Simulation summary

We ran RPBE//rev-vdW-DF2 on the reaction SiH(CH3)3* → Si(CH3)3* + H* on Mo(110) precovered with 10.7 Si per nm² (1.12 nm² cell) (remark: the clean surface's value is doubtful) and found that its energy of the transition state less that on the clean surface, both relative to the gas is -0.23 eV.
When a Rh adatom on Pt(100) is calculated with RPBE (remark: the same calculation in r2SCAN+rVV10 missed its lab check on barriers; functionals disagree on its spin), the hopping diffusion barrier in the easiest direction is 1.028 eV and the barrier for exchange with a surface atom is 0.387 eV.
When an Al atom (bonded to 3 O of the surface) of the adsorbed product of the step O-H* + (O)2AlMe* → (O)3Al* + CH4 (earlier: AlMe3 monomer binds at O-H and loses Me as CH4, then the grafted group loses Me as CH4 to another O-H) on amorphous SiO2 with 4.1 OH per nm² (coverage 0.69 per nm²) is calculated with r²SCAN ΔSCF on r²SCAN+rVV10 geometries (remark: its lab check passed, but had no case like this; one small patch, and a learned potential made the glass; the surface is metastable, as it has a lower form; its calibration, in a metal, may not carry over; the product may have lower forms), the core-level Al 2p3/2 binding energy (from the vacuum level of the adsorbate-free surface, calibrated to one measured line) is 81.69 eV.
When the reaction Ru(PhEt)(chd)* + O* → Ru(PhEt)* + cyclo[CH(O)CH2CH2CHCHCH]* on Ru(10-11) (PhEt: ethylbenzene, chd: 1,3-cyclohexadiene) is calculated with RPBE//rev-vdW-DF2 (remark: an adsorbed state has a lower form, perhaps behind a barrier; a lower path, on which other bonds change too, may exist; the path's real top is probably higher; only an estimate, as no saddle converged), the activation barrier from the separately adsorbed reactants is 5.04 eV.
We ran DFT (r2SCAN) on a Ga–H defect pair (Ga_{Sb}–Hᵢ) in gallium antimonide (GaSb) (charge -1, Cs but nearly C3v symmetry, local vibrational mode: the 2nd highest of 5, a bend or wag of H across its bonds to Ga and Ga) (remark: less sure, as it changed much with one k-point) and found that its share of the mode's kinetic energy (on the defect's H) is 0.75, its share of the mode's kinetic energy (on a Ga 1.70 Å from the defect's H) is 0.08, its share of the mode's kinetic energy (on a nearby Ga) is 0.06, its share of the mode's kinetic energy (on a Ga 1.62 Å from the defect's H) is 0.02 and its angle of the motion from a ⟨111⟩ direction (for the defect's H) is 20 degrees.
We ran rev-vdW-DF2//r²SCAN+rVV10 on the reaction RuCp2 → Ru(C5H5)* + C5H5* (dissociative adsorption) on Ir(111) with a quarter layer of O in fcc hollows (2×2) (A = 1.02 nm² per surface cell) (remark: r2SCAN+rVV10 missed its lab check on barriers; a lower path may exist; the saddle covers only part of the step) and found that its reverse barrier (largest rise from a minimum to a saddle) is 0.57 eV.
We ran DFT (r2SCAN) on Cr on Ni's site in Ni2Si (Pnma) (the lowest of the inequivalent sites) (remark: not checked against measurements) and found that its solution energy (against bulk Cr and bulk Ni) is 0.89 eV.
When the recoil ejection of Ti from the surface of bare TiN(100) modified by O replacing N (5.6 per square nanometre) (out-of-plane outward kick to Ti, recoil energy 7.839 eV, surface bonds 3 Ti-N and 2 Ti-O, 0.27 Å below the highest atom, 0.71 nm² cell, T 0 K, one MD run) is calculated with r²SCAN molecular dynamics, the gain in potential energy (at 109.36 fs) is 6.53 eV, the gain in potential energy (at 137.43 fs) is 6.73 eV and the gain in potential energy (at 171.11 fs) is 6.72 eV.
When a surface Ga atom (bonded to 3 As, and to C of the adsorbate; 0.3 Å below the adsorbate-free surface's top heavy atom) beside intact adsorbed Pt(MeCp)Me3 on bare GaAs(110) (coverage 0.74 per nm²) is calculated with HSE06 ΔSCF on r²SCAN+rVV10 geometries (remark: its lab check passed, but had no case like this; partly dissociated, with a bond stretched by over 18%), the core-level Ga 2p3/2 binding-energy shift (relative to the substrate's own line) is -0.28 eV.
When an O atom (bonded to 3 In; 2.77 Å from the defect) at two interstitial H from a split H2 (charge 0; as one H on metal and a hydroxyl; the metals nearest to either H are In at 1.9 Å, In at 2.0 Å, In at 2.5 Å, In at 2.6 Å and In at 2.7 Å) in amorphous In-Ga-Zn-O (In:Ga:Zn = 10:1:1) is calculated with LAK on r²SCAN geometries (remark: such values missed their lab check; a learned potential made the glass), the quadrupole coupling C_Q of ¹⁷O is 4.52 MHz.
We ran binary-encounter-Bethe (BEB) theory on G0W0 levels//ωB97X-D3(BJ) on gaseous GaMeF (name: fluoro(methyl)gallium) (remark: not checked against measurements) and found that its total electron-impact ionization cross section at 70 eV is 7.41 Å², its total electron-impact ionization cross section at 100 eV is 7.46 Å², its total electron-impact ionization cross section at 200 eV is 6.38 Å², its total electron-impact ionization cross section at 500 eV is 4.11 Å² and its total electron-impact ionization cross section at 1000 eV is 2.63 Å².
When an I atom (bonded to 3 Rh of the surface) of reacted TiI4 (split into I3Ti (on Rh) and I (on Rh)) on bare Rh(111) (coverage 1.01 per nm²) is calculated with r²SCAN+rVV10 (remark: other products may be lower), the shortest bond length I-Rh (to the surface) is 2.64 Å, the longest bond length I-Rh (to the surface) is 2.69 Å and the height above the adsorbate-free surface's top heavy atom is 2.2 Å.
When Ga on Hf's site next to La on Hf's site in HfZrO4 (Pc) (polar orthorhombic phase, Hf and Zr in alternate (001) planes, charge -1, spin 1/2, about C1 symmetry, nucleus: O with 1 Ga at 1.93 Å, 1 O at 2.09 Å, 1 Zr at 2.13 Å and 1 La at 2.44 Å, 2.09 Å from the atom with the most spin) is calculated with hybrid DFT (HSE06) (remark: this charge is never the stable one), the principal ¹⁷O hyperfine value (smallest in size) is -3.66 MHz, the principal ¹⁷O hyperfine value (middle in size) is -4.14 MHz, the principal ¹⁷O hyperfine value (largest in size) is -218 MHz and the core-polarization part of the isotropic ¹⁷O hyperfine coupling is 61.6 MHz.
When the SiH₃CH₃* → SiH₂CH₃* + H* step on CsCl-type RuSi(110) with Ru/Si termination and a CO precoverage of 6.2 nm⁻² (in-plane cell area 0.97 nm²) is calculated with rev-vdW-DF2 (remark: this method missed its lab check on clean surfaces' barriers), the reverse activation barrier from the separately adsorbed products is 0.93 eV, the energy of the transition state relative to the gas-phase reactant is -0.42 eV and the energy of the transition state less that on the clean surface, both relative to the gas is 0.87 eV.
When a regular As-As bond near the Al₂O₃/As-terminated GaAs(001) interface (1.0 Å into the GaAs from interface 1, the upper As-terminated (001) face of GaAs against Al2O3, total charge 0, reaction: among the atoms of As-As + HF, a step that breaks As-H and forms As-H) is calculated with r²SCAN+rVV10 (remark: one path at one site in one model; not checked against measurements), the energy of the initial state relative to the neutral site alone and HF in the gas is -2.29 eV and the energy of the final state relative to the neutral site alone and HF in the gas is -1.69 eV.
When an In–Pt defect pair (In_{Si}–Pt_{Si}) in silicon (Si) (charge 0, spin 1/2, about Cs symmetry, nucleus: Si with 1 Pt at 2.32 Å and 3 Si at 2.34 to 2.39 Å, 4.02 Å from the atom with the most spin, mean of 2 alike) is calculated with DD-PBE0 on HSE06 geometries (remark: the isotropic part lacks core polarization), the isotropic ²⁹Si hyperfine coupling a is -16.6 MHz and the axial ²⁹Si hyperfine coupling b (A∥ = a + 2b) is -6.09 MHz.